First-principles data

Task: estimate the r2SCAN meta-GGA result for interstitial hydrogen neighboring strontium at the hafnium position in monoclinic hafnia (P2$_{1}$/c) (spin magnetic moments of 1 and 0 μB in charge states 0 and -1, respectively) (remark: one charge is never the lowest (negative U); from an extrapolated curve; such barriers missed their lab check, and real ones can be far lower).
Answer: Marcus barrier height for electron trapping at the defect with charge 0 2.14 eV

Q: What does HSE06 hybrid DFT give for interstitial titanium in silicon (Si) (spin magnetic moments of 3 and 2 μB in charge states +1 and 0, respectively) (remark: this level is far from its measurements; such barriers missed their lab check, and real ones can be far lower)?
A: The Marcus barrier height for electron trapping at the defect with charge +1 is 0.01 eV.

Q: What does r2SCAN meta-GGA give for K on Ga's site in wurtzite GaN (P63mc) (net spin 1 μB at charge +1 and 2 μB at charge 0) (remark: the spin is unsure; may be a broken-symmetry spin state; other motions may carry the capture; such barriers missed their lab check, and real ones can be far lower)?
A: The Marcus barrier height for electron trapping at the defect with charge +1 is 2.28 eV.

Q: What does HSE06 hybrid DFT give for gold at the silicon position in α-quartz silica (P3$_{2}$21) (spin magnetic moments of 1 and 0 μB in charge states 0 and -1, respectively) (remark: the carrier changes its orbital on the way; such barriers missed their lab check, and real ones can be far lower)?
A: The Marcus barrier for hole capture in charge state -1 is 0.39 eV.

Task: estimate the r2SCAN meta-GGA result for interstitial hydrogen neighboring phosphorus at the silicon position in β-silicon nitride (spin magnetic moments of 1 and 0 μB in charge states +1 and 0, respectively) (remark: it has rearranged away from the named sites; one charge is never the lowest (negative U); from an extrapolated curve; such barriers missed their lab check, and real ones can be far lower).
Answer: Marcus barrier height for electron trapping at the defect with charge +1 2.07 eV, classical barrier for hole capture at charge state 0 (configuration-coordinate diagram) 0.04 eV and Marcus barrier for hole capture in charge state 0 0.05 eV

Task: estimate the r2SCAN meta-GGA result for a vacancy of C next to a vacancy of Si in 4H-SiC (P63mc) (on the hexagonal site of Si and the quasi-cubic site of C, net spin 2 μB at charge 0 and 1 μB at charge -1, in a metastable form at charge -1) (remark: the spin is unsure; such barriers missed their lab check, and real ones can be far lower).
Answer: Marcus barrier height for electron trapping at the defect with charge 0 0.40 eV, classical barrier for hole capture at charge state -1 (configuration-coordinate diagram) 1.72 eV and Marcus barrier for hole capture in charge state -1 1.49 eV

Task: estimate the HSE06 hybrid DFT result for carbon at the oxygen position in β-gallium(III) oxide (O site with Ga coordination number 3 and average bond distance 1.91 Å, supercell moment 0 μB for charge +2, 1 μB for charge +1, metastable atomic arrangement for charge +1) (remark: one charge is never the lowest (negative U); such barriers missed their lab check, and real ones can be far lower).
Answer: Marcus barrier height for electron trapping at the defect with charge +2 0.00 eV

Task: estimate the HISS result for an oxygen self-interstitial in bixbyite indium(III) oxide (net magnetization 0 μB (q = +2), 1 μB (q = +1), metastable geometry for q = +2) (remark: a lower electronic state was found; one vibration describes it poorly; from an extrapolated curve; such barriers missed their lab check, and real ones can be far lower).
Answer: Marcus barrier height for electron trapping at the defect with charge +2 0.08 eV